Formula; Space group; Case; Method; Remark; Result; lab value
KCrF2Cl2; P4/mmm; -; HSE06; not the ground state; largest local magnetic moment (spin contribution) 2.873 μB; -
cubic perovskite calcium manganese oxide; -; -; HSE12s; not the ground state; largest local magnetic moment (spin contribution) 2.693 μB; CaMnO3 (orthorhombic perovskite, Pnma): ordered moment 2.75 μB (for Mn)
Mo3VS8; P-6m2; P = 4.5 GPa; HSE06+D3(BJ); -; largest local magnetic moment (spin contribution) 1.098 μB; -
CrNi6Al; P4/mmm; on the lattice of CrNi6Sn; r2SCAN; doubtful: a control may not isolate what it is meant to, or may not be quite as described; largest local magnetic moment (spin contribution) 2.324 μB; -
SrRuCoO6; P312; -; LDA; -; largest local magnetic moment (spin contribution) 0.000 μB; -
BaRhBiO6; P312; -; PBEsol; -; largest local magnetic moment (spin contribution) 0.823 μB; -
C14H22CuN4; P-1; at 1 GPa; SOGGA11; -; largest local magnetic moment (spin contribution) 0.563 μB; -
Cr4PdAlS8; F-43m; spin arrangement: tetrahedral; LDA; -; "largest local magnetic moment (spin contribution) 2.320 μB; E − E(FM start) 39.23 meV per Cr atom"; -